Simulation summary

Ga3InAs4 under +1.35% strain by VASP (HSE06, coarse mesh) -> log10 of the direct hole-hole-electron Auger recombination coefficient -28.07 cm⁶/s, lowest indirect valley (X or L) energy above the direct valley 0.582 eV